Computed values

We ran r²SCAN+rVV10 on non-polar orthorhombic (Pbcn) HfO2 with Nd on 6.25% of the cation sites and compensating vacancies on 1.56% of the O sites (clamped to the polar phase's (001) plane at -2% biaxial strain, in its own lowest orientation, one quasi-random Hf30Nd2O63 cell) and found that its mean Bader charge on Nd atoms is 2.21 e, its mean Bader charge on Hf atoms is 2.73 e and its mean Bader charge on O atoms is -1.37 e.